Relaxed structures from a DFT study of the reaction O-SiHMe2* + O3 → O-SiMe2(OOOH)* (oxidant's insertion; following O-H* + SiH2Me2 → O-SiHMe2* + H2; the grafted Si is bonded to one O of the surface) on α-cristobalite SiO2(101) with 4.9 single silanols per nm²

They can include metastable forms and reference structures, such as a clean host or a free molecule. Learned potentials proposed many of the starting structures, and made any amorphous part.

A slab (C2H22O67Si33), relaxed in r2SCAN+rVV10 with the first 40 atoms held:
124
Lattice="12.8567 0 0 -2.0524 12.6918 0 0 0 25" pbc="T T F"
H 7.08 2.814 6
H 3.353 5.987 6
H -0.375 9.16 6
H 8.755 12.333 6
H 1.73 0.184 6.474
H 10.859 3.357 6.474
H 7.132 6.53 6.474
H 3.405 9.703 6.474
O 5.86 1.102 7.332
O 2.133 4.275 7.332
O 11.262 7.448 7.332
O 7.535 10.621 7.332
Si 6.589 2.542 7.355
Si 2.862 5.715 7.355
Si -0.866 8.888 7.355
Si 8.264 12.061 7.355
Si 2.254 0.295 7.843
O 9.267 0.518 7.774
Si 11.383 3.467 7.843
O 5.539 3.691 7.774
Si 7.656 6.64 7.843
O 1.812 6.864 7.774
Si 3.929 9.813 7.843
O 10.941 10.037 7.774
O 0 2.816 7.898
O 9.129 5.989 7.898
O 5.402 9.162 7.898
O 1.675 12.335 7.898
Si 5.232 0.017 8.345
O 2.383 1.84 8.29
Si 1.505 3.19 8.345
O 11.512 5.013 8.29
Si 10.634 6.363 8.345
O 7.785 8.186 8.29
Si 6.907 9.536 8.345
O 4.058 11.358 8.29
O 7.806 2.577 8.414
O 4.078 5.75 8.414
O 0.351 8.923 8.414
O 9.481 12.096 8.414
Si 10.776 11.238 8.845
Si 9.109 1.721 8.853
O 10.408 2.678 8.864
Si 5.378 4.893 8.855
O 6.681 5.848 8.863
Si 1.649 8.065 8.852
O 2.952 9.021 8.865
O -0.773 12.188 8.867
O 5.229 0.633 9.838
O 1.525 3.833 9.822
O 10.671 7.011 9.819
O 6.931 10.178 9.824
O 1.454 7.489 10.35
O 10.536 10.65 10.328
O 8.949 1.153 10.359
O 5.196 4.336 10.362
O 9.244 5.311 11.21
O 5.48 8.503 11.226
Si 4.605 0.423 11.311
O 0.147 2.131 11.264
Si 0.887 3.573 11.275
Si 10.004 6.739 11.255
Si 6.273 9.914 11.267
O 1.767 11.699 11.351
O -0.159 4.757 11.62
O 8.961 7.922 11.594
O 5.255 11.115 11.628
O 3.606 1.638 11.664
Si 11.059 10.818 11.847
Si 9.446 1.356 11.89
Si 5.688 4.541 11.894
Si 1.938 7.682 11.882
O -0.329 10.166 11.993
O 10.919 0.753 12.14
O 7.164 3.93 12.115
O 3.414 7.073 12.105
O 9.539 2.918 12.287
O 5.805 6.106 12.284
O 2.052 9.241 12.288
O -1.642 12.372 12.255
O 5.812 0.455 12.391
Si 12.477 1.084 12.392
O 2.055 3.635 12.385
Si 8.71 4.298 12.365
O 11.162 6.767 12.386
Si 4.951 7.472 12.367
O 7.434 9.918 12.392
Si 1.18 10.598 12.382
Si 8.748 9.043 12.745
Si 5.071 12.27 12.744
O 8.402 0.556 12.831
Si 3.368 2.78 12.798
Si -0.381 5.897 12.751
O 0.897 6.887 12.836
O 10.026 10.033 12.817
O 4.654 3.762 12.857
O 8.925 5.02 13.813
O 5.126 8.192 13.823
O -0.13 1.723 13.867
O 1.269 11.201 13.871
H 0.785 1.719 14.188
O 2.98 2.138 14.226
H 9.816 4.949 14.182
O -0.741 5.213 14.184
H 6.01 8.145 14.209
O 8.431 8.318 14.166
O 4.79 11.599 14.207
H 8.716 7.402 14.264
H 4.835 10.637 14.267
H -0.287 4.399 14.423
H 3.625 1.594 14.715
H -1.279 9.746 14.98
H 3.467 12.671 15.015
H -1.549 11.474 15.2
Si 0.835 10.915 15.433
O 5.03 0.672 15.508
H 1.764 8.654 15.579
C -0.98 10.617 15.568
H 2.977 9.859 16.016
C 1.924 9.592 16.117
O 1.027 12.366 16.265
H -1.268 10.442 16.606
O 2.421 12.614 16.583
H 1.721 9.417 17.175

A slab (C2H22O67Si33), relaxed in r2SCAN+rVV10 with the first 40 atoms held:
124
Lattice="12.8567 0 0 -2.0524 12.6918 0 0 0 25" pbc="T T F"
H 7.08 2.814 6
H 3.353 5.987 6
H -0.375 9.16 6
H 8.755 12.333 6
H 1.73 0.184 6.474
H 10.859 3.357 6.474
H 7.132 6.53 6.474
H 3.405 9.703 6.474
O 5.86 1.102 7.332
O 2.133 4.275 7.332
O 11.262 7.448 7.332
O 7.535 10.621 7.332
Si 6.589 2.542 7.355
Si 2.862 5.715 7.355
Si -0.866 8.888 7.355
Si 8.264 12.061 7.355
Si 2.254 0.295 7.843
O 9.267 0.518 7.774
Si 11.383 3.467 7.843
O 5.539 3.691 7.774
Si 7.656 6.64 7.843
O 1.812 6.864 7.774
Si 3.929 9.813 7.843
O 10.941 10.037 7.774
O 0 2.816 7.898
O 9.129 5.989 7.898
O 5.402 9.162 7.898
O 1.675 12.335 7.898
Si 5.232 0.017 8.345
O 2.383 1.84 8.29
Si 1.505 3.19 8.345
O 11.512 5.013 8.29
Si 10.634 6.363 8.345
O 7.785 8.186 8.29
Si 6.907 9.536 8.345
O 4.058 11.358 8.29
O 7.806 2.577 8.414
O 4.078 5.75 8.414
O 0.351 8.923 8.414
O 9.481 12.096 8.414
Si 9.102 1.719 8.846
Si 5.381 4.895 8.848
O 10.408 2.67 8.864
O 6.681 5.851 8.862
Si 1.649 8.064 8.854
O 2.952 9.019 8.865
Si 10.776 11.24 8.854
O -0.771 12.187 8.865
O 5.257 0.61 9.848
O 1.558 3.799 9.84
O 10.674 7.01 9.82
O 6.931 10.181 9.822
O 8.858 1.148 10.332
O 5.212 4.328 10.35
O 1.45 7.479 10.348
O 10.541 10.699 10.358
O 0.122 2.096 11.228
O 9.258 5.305 11.213
O 5.472 8.514 11.222
Si 4.638 0.382 11.319
Si 0.896 3.514 11.282
Si 10.024 6.731 11.264
Si 6.271 9.924 11.267
O 1.775 11.673 11.349
O 3.641 1.614 11.64
O -0.132 4.714 11.613
O 8.991 7.916 11.619
O 5.259 11.126 11.628
Si 9.407 1.331 11.842
Si 5.72 4.552 11.871
Si 1.936 7.655 11.883
Si 11.046 10.853 11.888
O 10.869 0.666 11.954
O -0.34 10.207 12.019
O 7.183 3.926 12.115
O 3.42 7.061 12.094
O 9.564 2.891 12.236
O 5.828 6.117 12.254
O 2.021 9.212 12.302
O 5.803 0.406 12.439
Si 12.375 1.086 12.352
O 2.041 3.518 12.434
Si 8.739 4.272 12.355
O 11.194 6.736 12.381
Si 4.956 7.472 12.355
O 7.438 9.908 12.384
Si 1.182 10.591 12.396
O -1.688 12.397 12.363
Si -0.364 5.843 12.75
O 8.387 0.577 12.835
Si 3.423 2.756 12.761
O 4.663 3.784 12.824
O 0.916 6.832 12.837
Si 8.75 9.044 12.758
O 10.023 10.038 12.844
Si 5.087 12.244 12.794
O 12.436 1.888 13.759
O 8.964 4.958 13.817
O 5.117 8.168 13.822
O 1.316 11.192 13.885
O 3.247 2.08 14.245
H 9.865 4.912 14.166
O -0.716 5.117 14.164
H 6.013 8.184 14.185
O 8.403 8.33 14.178
O 4.948 11.551 14.247
H -0.441 4.195 14.251
H 8.742 7.439 14.322
H 4.79 10.602 14.274
H -0.001 1.492 14.547
H 4.034 1.672 14.619
H 0.084 8.471 14.756
H -1.202 9.67 14.925
H 1.955 1.381 15.166
C -0.263 9.316 15.356
Si 1.011 10.653 15.413
H 3.051 9.356 15.744
O -0.802 12.382 15.686
O 1.23 1.099 15.779
C 2.578 10.192 16.269
H 3.281 11.025 16.285
O 0.459 11.966 16.308
H -0.471 8.949 16.363
H 2.388 9.876 17.296

A slab (C2H22O67Si33), relaxed in r2SCAN+rVV10 with the first 40 atoms held:
124
Lattice="12.8567 0 0 -2.0524 12.6918 0 0 0 25" pbc="T T F"
H 7.08 2.814 6
H 3.353 5.987 6
H -0.375 9.16 6
H 8.755 12.333 6
H 1.73 0.184 6.474
H 10.859 3.357 6.474
H 7.132 6.53 6.474
H 3.405 9.703 6.474
O 5.86 1.102 7.332
O 2.133 4.275 7.332
O 11.262 7.448 7.332
O 7.535 10.621 7.332
Si 6.589 2.542 7.355
Si 2.862 5.715 7.355
Si -0.866 8.888 7.355
Si 8.264 12.061 7.355
Si 2.254 0.295 7.843
O 9.267 0.518 7.774
Si 11.383 3.467 7.843
O 5.539 3.691 7.774
Si 7.656 6.64 7.843
O 1.812 6.864 7.774
Si 3.929 9.813 7.843
O 10.941 10.037 7.774
O 0 2.816 7.898
O 9.129 5.989 7.898
O 5.402 9.162 7.898
O 1.675 12.335 7.898
Si 5.232 0.017 8.345
O 2.383 1.84 8.29
Si 1.505 3.19 8.345
O 11.512 5.013 8.29
Si 10.634 6.363 8.345
O 7.785 8.186 8.29
Si 6.907 9.536 8.345
O 4.058 11.358 8.29
O 7.806 2.577 8.414
O 4.078 5.75 8.414
O 0.351 8.923 8.414
O 9.481 12.096 8.414
Si 9.102 1.719 8.849
Si 5.382 4.896 8.846
O 10.409 2.67 8.864
O 6.682 5.852 8.862
Si 1.649 8.065 8.855
O 2.952 9.02 8.864
Si 10.774 11.238 8.852
O -0.772 12.185 8.866
O 5.262 0.602 9.85
O 1.549 3.786 9.848
O 10.678 7.012 9.818
O 6.933 10.188 9.818
O 8.864 1.151 10.338
O 5.217 4.329 10.347
O 10.519 10.682 10.345
O 1.457 7.495 10.357
O 9.282 5.289 11.206
O 5.472 8.521 11.209
Si 4.637 0.382 11.319
O 0.12 2.092 11.264
Si 0.897 3.508 11.298
Si 10.029 6.724 11.26
Si 6.273 9.929 11.261
O 1.766 11.679 11.361
O 3.653 1.627 11.624
O -0.125 4.712 11.635
O 8.979 7.895 11.614
O 5.261 11.13 11.628
Si 9.408 1.325 11.852
Si 5.729 4.564 11.864
Si 1.94 7.674 11.893
Si 11.036 10.825 11.87
O 10.868 0.657 11.97
O -0.348 10.178 11.974
O 7.192 3.936 12.11
O 3.426 7.082 12.105
O 5.835 6.129 12.243
O 9.564 2.883 12.255
O 2.018 9.228 12.328
O -1.689 12.367 12.343
O 5.796 0.405 12.447
Si 12.38 1.058 12.369
O 2.049 3.517 12.447
Si 8.749 4.27 12.356
O 11.199 6.742 12.378
Si 4.965 7.485 12.351
O 7.441 9.905 12.378
Si 1.154 10.596 12.397
O 8.379 0.574 12.841
Si 3.441 2.763 12.751
O 4.67 3.802 12.816
Si -0.359 5.855 12.758
O 0.925 6.838 12.838
Si 8.743 9.025 12.752
O 10.027 10.006 12.837
Si 5.08 12.24 12.8
O 12.464 1.817 13.796
O 8.969 4.974 13.81
O 5.15 8.184 13.813
O 1.207 11.217 13.884
O 3.308 2.069 14.231
H 9.869 4.928 14.164
O -0.722 5.152 14.181
H 6.049 8.187 14.168
O 8.389 8.308 14.169
O 4.922 11.539 14.247
H -0.402 4.252 14.318
H 8.706 7.407 14.298
H 4.818 10.582 14.268
H 4.079 1.57 14.52
H -0.014 1.377 14.579
H -1.073 9.149 14.63
H 0.495 8.378 14.907
H 2.003 1.676 15.238
C -0.198 9.134 15.285
Si 0.61 10.795 15.368
O -0.681 11.795 15.771
O 1.283 1.412 15.862
H -0.529 8.827 16.279
H 2.728 10.165 16.402
O 1.84 0.291 16.501
H 2.5 11.908 16.494
C 1.988 10.948 16.583
H 1.628 10.847 17.608

A slab (C2H22O67Si33), relaxed in r2SCAN+rVV10 with the first 40 atoms held:
124
Lattice="12.8567 0 0 -2.0524 12.6918 0 0 0 25" pbc="T T F"
H 7.08 2.814 6
H 3.353 5.987 6
H -0.375 9.16 6
H 8.755 12.333 6
H 1.73 0.184 6.474
H 10.859 3.357 6.474
H 7.132 6.53 6.474
H 3.405 9.703 6.474
O 5.86 1.102 7.332
O 2.133 4.275 7.332
O 11.262 7.448 7.332
O 7.535 10.621 7.332
Si 6.589 2.542 7.355
Si 2.862 5.715 7.355
Si -0.866 8.888 7.355
Si 8.264 12.061 7.355
Si 2.254 0.294 7.843
O 9.266 0.518 7.774
Si 11.383 3.467 7.843
O 5.539 3.691 7.774
Si 7.656 6.64 7.843
O 1.812 6.864 7.774
Si 3.929 9.813 7.843
O 10.942 10.037 7.774
O 0 2.816 7.898
O 9.129 5.989 7.898
O 5.402 9.162 7.898
O 1.675 12.335 7.898
Si 5.232 0.017 8.345
O 2.383 1.84 8.29
Si 1.505 3.19 8.345
O 11.512 5.013 8.29
Si 10.634 6.363 8.345
O 7.785 8.186 8.29
Si 6.907 9.536 8.345
O 4.058 11.358 8.29
O 7.806 2.577 8.414
O 4.078 5.75 8.414
O 0.351 8.923 8.414
O 9.48 12.096 8.414
Si 10.776 11.238 8.846
Si 9.109 1.72 8.854
O 10.408 2.677 8.864
Si 5.378 4.893 8.856
O 6.681 5.848 8.863
Si 1.65 8.065 8.852
O 2.952 9.021 8.865
O -0.774 12.188 8.867
O 5.23 0.633 9.838
O 1.525 3.831 9.824
O 10.671 7.009 9.82
O 6.932 10.18 9.823
O 1.458 7.486 10.348
O 10.537 10.648 10.327
O 8.946 1.149 10.357
O 5.193 4.335 10.361
O 9.244 5.311 11.215
O 5.484 8.503 11.225
Si 4.607 0.426 11.312
O 0.149 2.134 11.271
Si 0.89 3.574 11.28
Si 10.006 6.739 11.258
Si 6.275 9.915 11.267
O 1.764 11.705 11.355
O -0.151 4.762 11.627
O 8.965 7.923 11.598
O 5.255 11.115 11.628
O 3.612 1.644 11.663
Si 11.064 10.816 11.844
Si 9.449 1.352 11.887
Si 5.692 4.539 11.891
Si 1.946 7.685 11.878
O -0.326 10.161 11.988
O 10.922 0.745 12.128
O 7.166 3.923 12.105
O 3.42 7.072 12.104
O -1.635 12.371 12.248
O 9.545 2.914 12.281
O 5.813 6.105 12.279
O 2.062 9.246 12.274
O 5.816 0.457 12.39
Si 12.477 1.079 12.391
O 2.059 3.634 12.391
Si 8.711 4.291 12.363
O 11.164 6.766 12.388
Si 4.958 7.47 12.365
O 7.437 9.921 12.391
Si 1.182 10.598 12.38
Si 8.751 9.047 12.746
Si 5.074 12.27 12.744
O 8.406 0.555 12.83
Si 3.374 2.781 12.802
Si -0.373 5.904 12.755
O 0.903 6.897 12.834
O 10.03 10.036 12.816
O 4.658 3.766 12.859
O 8.918 5.006 13.816
O 5.134 8.188 13.821
O -0.141 1.706 13.871
O 1.269 11.192 13.871
H 0.771 1.703 14.198
O 2.993 2.136 14.231
H 9.799 4.917 14.201
O -0.727 5.232 14.194
H 6.02 8.144 14.205
O 8.428 8.329 14.169
O 4.792 11.601 14.207
H 8.735 7.422 14.285
H 4.835 10.64 14.271
H -0.232 4.452 14.465
H 3.637 1.59 14.719
H -1.301 9.753 14.985
H 3.482 12.661 15.007
H -1.547 11.485 15.204
Si 0.832 10.891 15.43
O 5.04 0.648 15.516
H 1.688 8.601 15.545
C -0.987 10.621 15.569
H 2.95 9.756 15.975
C 1.889 9.529 16.087
O 1.048 12.325 16.282
H -1.272 10.451 16.609
O 2.449 12.561 16.58
H 1.693 9.352 17.146
